* W2C [P-31m], -2.25% biaxial strain in the (0001) plane, other dimensions held: PET-OMAD-S (machine-learned potential) energy relative to the unstrained structure 28.02 meV atom⁻¹, average of the two in-plane principal stresses (tension taken as positive) -17.02 GPa
* WVS4, sheet, -1.5% biaxial strain in its plane: PET-OMat-S (machine-learned potential) energy relative to the unstrained structure 6.687 meV atom⁻¹, avg. in-plane σ$_{2D}$ (tension > 0) -2.449 N/m
* orthorhombic RbYOTe [#25], -2.25% biaxial strain in (001), no Poisson relaxation: PBEsol energy relative to the unstrained structure 9.005 meV atom⁻¹, average of the two in-plane principal stresses (tension taken as positive) -1.987 GPa
* zinc blende InSb, under uniaxial strain of -1% in the [001] direction: PBE energy relative to the unstrained structure 0.449 meV atom⁻¹, uniaxial normal stress (compression negative) -0.328 GPa
* SiO2 [Fd-3m], +1.2% uniaxial strain along [001]: non-SCC DFTB (tight binding) energy relative to the unstrained structure 0.634 meV atom⁻¹, uniaxial normal stress (compression negative) 1.060 GPa
* monoclinic ZnSnO$_3$ [#13], under biaxial strain of -1% in the (001) plane: PBE energy relative to the unstrained structure 1.781 meV atom⁻¹, average of the two in-plane principal stresses (tension taken as positive) -2.501 GPa
* LaOBiS2, sheet, +2% biaxial strain in its plane: PBE energy relative to the unstrained structure 8.108 meV atom⁻¹, avg. in-plane σ$_{2D}$ (tension > 0) 4.002 N/m
* rhombohedral Sb$_2$Te$_3$ [#166], under biaxial strain of -1.5% in the (0001) plane: LDA energy relative to the unstrained structure 3.429 meV atom⁻¹, average of the two in-plane principal stresses (tension taken as positive) -1.183 GPa
* trigonal InAl$_2$Sb$_3$ [#156], under uniaxial strain of -0.5% in the [0001] direction: PBE+D3 energy relative to the unstrained structure 0.183 meV atom⁻¹, uniaxial normal stress (compression negative) -0.432 GPa
* monoclinic Y$_6$ScGaN$_8$ [#10], under biaxial strain of -1.2% in the (001) plane: PET-OMAD-S (machine-learned potential) energy relative to the unstrained structure 4.494 meV atom⁻¹, average of the two in-plane principal stresses (tension taken as positive) -4.576 GPa
* tetragonal Cs$_2$Sn$_2$Cl$_3$Br$_3$ [#99], +1.6% biaxial strain in (110), no Poisson relaxation: PBEsol (remark: doubtful) energy relative to the unstrained structure 1.957 meV atom⁻¹
* monoclinic InBAlN$_3$ [#4], under uniaxial strain of -1.2% in the [010] direction: PBEsol energy relative to the unstrained structure 1.436 meV atom⁻¹, uniaxial normal stress (compression negative) -3.644 GPa
* tetragonal HfSnSi$_2$O$_8$ [#119], +2% biaxial strain in (110), no Poisson relaxation: SevenNet-l3i5 (machine-learned potential) energy relative to the unstrained structure 12.62 meV atom⁻¹, average of the two in-plane principal stresses (tension taken as positive) 8.808 GPa
* trigonal MgZn$_3$S$_4$ [#156], +1.5% biaxial strain in (0001), no Poisson relaxation: PBE energy relative to the unstrained structure 4.064 meV atom⁻¹, average of the two in-plane principal stresses (tension taken as positive) 2.005 GPa
* orthorhombic Mo$_4$Ag [#69], under uniaxial strain of +1.5% in the [010] direction: EAM (force field) energy relative to the unstrained structure 2.897 meV atom⁻¹, uniaxial normal stress (compression negative) 3.836 GPa
* tetragonal HfZr$_7$N$_8$ [#139], +2% [100] uniaxial strain, lateral dimensions fixed: PET-OMat-S (machine-learned potential) energy relative to the unstrained structure 6.728 meV atom⁻¹, uniaxial normal stress (compression negative) 8.553 GPa
* tetragonal HfO$_2$, +3% [001] uniaxial strain, lateral dimensions fixed: PET-OMAD-S (machine-learned potential) energy relative to the unstrained structure 8.267 meV atom⁻¹, uniaxial normal stress (compression negative) 7.719 GPa
* orthorhombic PtNiGe$_2$ [#26], under biaxial strain of +1.2% in the (001) plane: PBE (remark: doubtful) energy relative to the unstrained structure 2.419 meV atom⁻¹
* Pt6AgIn [P4/mmm], +1% biaxial strain in the (110) plane: MACE-MPA-0 (machine-learned potential) energy relative to the unstrained structure 2.536 meV atom⁻¹, average of the two in-plane principal stresses (tension taken as positive) 2.505 GPa
* trigonal SnWS$_3$Se [#156], under biaxial strain of +2% in the (0001) plane: PBE+D3(BJ) energy relative to the unstrained structure 10.91 meV atom⁻¹, average of the two in-plane principal stresses (tension taken as positive) 4.318 GPa
* PbTiSb2 [R3m], -3.6% uniaxial strain along [0001], other dimensions held: vdW-DF-cx energy relative to the unstrained structure 5.553 meV atom⁻¹, uniaxial normal stress (compression negative) -1.309 GPa
* rhombohedral Fe$_4$GeSi$_3$ [#146], under biaxial strain of +3% in the (0001) plane: AM05 (remark: doubtful: it includes the strain energy of another functional's geometry) energy relative to the unstrained structure 51.75 meV atom⁻¹
* orthorhombic MnCoTe$_2$ [#51], under biaxial strain of -2% in the (001) plane: PBEsol (remark: doubtful) energy relative to the unstrained structure 7.084 meV atom⁻¹
* wurtzite CdS [P63mc], +2.25% shear strain between [11-20] and [0001]: Stillinger-Weber (force field) energy relative to the unstrained structure 1.540 meV atom⁻¹, shear stress 0.903 GPa